DFT results

| Compound | Space group | Functional | G [GPa] | Elastic modulus (E) [GPa] |
|---|---|---|---|---|
| K2ZnC2O6 | C2/m | r2SCAN | 16 | 44 |
| HgHfO3 (mercury hafnium oxide) | R-3c | r2SCAN | 77 | 204 |
| SrZr3N4 (strontium zirconium nitride) | R-3m | r2SCAN | 140.9 | 344 |
| TiMg3N3F | R3m | r2SCAN | 113 | 270 |
| orthorhombic SnSrO3 | Pnma | r2SCAN | 86 | 218 |
| Co2AlSi (cobalt aluminum silicide) | Fm-3m | r2SCAN | 122.6 | 311 |
| monoclinic CuF2 | - | r2SCAN+rVV10 | 30 | 82 |
| PbGa2SiS6 | P1 | r2SCAN+rVV10 | 16 | 40 |